compound	theory	zero-phonon line [eV]	Huang-Rhys (HR) factor S	Stark dipole (z component) [D]
3C-SiC:SV⁰ at ε = (+2, +2, +2)%	VASP (PBE, k-mesh)	0.5578	1.51	-0.766